First-principles data

a free-standing (010) film of 6 cation layers cut from polar orthorhombic (Pca21) Hf0.5Zr0.5O2, polar axis c, Hf and Zr in alternate planes, with 1 NH3 taken up on each face per 27 Å² cell
functional: r²SCAN on r²SCAN+rVV10 geometries
remark: not checked against measurements; sensitive to the arrangement of H
magnitude of the difference between its faces' vacuum levels: 0.00 eV

gaseous AlH2(SMe), name: dihydrido(methanethiolato)aluminium
functional: binary-encounter-Bethe (BEB) theory on Hartree-Fock orbitals with an ωB97M-V threshold
remark: not checked against measurements
peak total electron-impact ionization cross section: 10.5 Å²
electron energy at the peak of the ionization cross section: 62 eV

SiH₄ on Si-terminated TiSi(210) (b < c < a setting)
functional: RPBE//rev-vdW-DF2
remark: the same calculation in rev-vdW-DF2 missed its lab check on binding energies
harmonic free energy of adsorption at 10 Pa (200 °C): 0.71 eV
harmonic free energy of adsorption at 10 Pa (300 °C): 0.95 eV
harmonic free energy of adsorption at 10 Pa (400 °C): 1.19 eV

W(110)/a-Al₂O₃/W(110) stack with 6.2 extra O atoms per nm², added O atom (bonded to 6 W at 1.95 to 2.63 Å; 3.3 Å into the electrode from the electrode's outer plane) at interstitial O (3.3 Å into the electrode from the electrode's outer plane) in a stack
functional: LAK ΔSCF on r²SCAN geometries
remark: atoms' shifts narrowly missed their lab check; one small model of the interface; the stack has a lower, rebuilt form
core-level O 1s binding energy (from the Fermi level, calibrated to one measured line): 531.91 eV

gas-phase dissociation GeH2(NCMe) → GeH2 + MeCN, NCMe: acetonitrile
functional: r²SCAN-D4//ωB97X-D3(BJ)
remark: not checked against measurements
bond dissociation energy at 0 K: 0.82 eV

clean germanium-terminated silicon (001) surface, 2×1, reaction Ge2H6(g) → GeH3* + GeH3* (dissociative adsorption; the two halves go to facing atoms of two dimer rows) at whichever two nearby dimer atoms give the lowest path (bare Ge and bare Ge), in-plane supercell area 2.36 nm²
functional: transition-state theory on rev-vdW-DF2//r²SCAN+rVV10
remark: r2SCAN+rVV10 missed its lab check on barriers
log10 of the rate of crossing the barrier in s⁻¹ (from the gas at 1 Torr, per free site, 400 °C): 0.2
log10 of the rate of crossing the barrier in s⁻¹ (from the gas at 1 Torr, per free site, 600 °C): 0.6
log10 of the rate of crossing the barrier in s⁻¹ (from the gas at 1 Torr, per free site, 800 °C): 0.9
log10 of the rate of crossing the barrier in s⁻¹ (from the gas at 1 Torr, per free site, 1000 °C): 1.1
log10 of the rate constant of crossing the barrier in s⁻¹ (from the adsorbed state, 400 °C): 7.4
log10 of the rate constant of crossing the barrier in s⁻¹ (from the adsorbed state, 600 °C): 8.5

3C-SiC (F-43m), V on C's site, charge +3, V relaxed off the site, like an interstitial beside a vacancy
functional: PBEsol (partly with r²SCAN force constants) + T-matrix
remark: not checked against measurements; the defect's scattering is probably a little low; a weak resonance can come from the cell's size
resonant phonon-scattering frequency: 4.0 THz

the reaction Al(Me-amd)(C2H5)2* → Al(C2H5)2* + Me-amd* on Al/Co-terminated CoAl(110), Me-amd: N,N'-dimethylacetamidinate
functional: RPBE//rev-vdW-DF2
remark: the reactant is unbound in this method, so this means little; the top lies below the separated reactants or products
activation barrier from the adsorbed reactant: -0.06 eV

CH₃OH(a) → CH₃(a) + OH(a) on the Si-terminated (111) surface of TiSi₂ with the C54 structure
functional: optB88-vdW//rev-vdW-DF2
remark: not checked against measurements
reaction energy (each species adsorbed separately): -1.22 eV

V_N near the Si₃N₄/Si(001) interface, 0.1 Å into the Si from interface 1, total charge +1, reaction: among the atoms of the N vacancy + H2, a step that breaks H-H and forms Si-H and Si-H
functional: DFT (r2SCAN)
remark: one path at one site in one model; a more direct path may be much lower; not checked against measurements
forward barrier: 0.40 eV
reverse barrier: 2.26 eV

adsorbate-free Cu (111) facet, surface Cu atom (bonded to 9 Cu, and to O of the adsorbate; 0.1 Å above the adsorbate-free surface's top heavy atom) beside intact adsorbed acetic acid, adsorbate coverage of 1.14 per nm²
functional: r²SCAN on r²SCAN+rVV10 geometries
Bader charge of Cu (ground state): 0.18 e
Bader charge of Cu (with the core hole, counting its charge): 0.68 e

amorphous In-Zn oxide (In:Zn = 1:2), In atom (bonded to 6 O; 3.96 Å from the defect) at an O vacancy holding one H (charge -1; as H on metal; the missing O was bonded to 4 In; nearest metals In at 1.9 Å, In at 2.2 Å, In at 2.3 Å, In at 2.7 Å and Zn at 2.9 Å)
functional: DFT (r2SCAN)
remark: not checked against measurements; a learned potential made the glass; it may ionize in a larger cell; metals trap two of the electrons, and in HSE06 such forms are almost never as stable as charge +1; without the cell's charged background, about 0.2 eV higher per unit of positive charge; with the core hole its sign may differ
initial-state In 1s binding-energy shift (relative to its element's mean in the defect-free film): -0.43 eV
initial-state In 1s binding-energy shift (relative to the same atom without the defect): -0.10 eV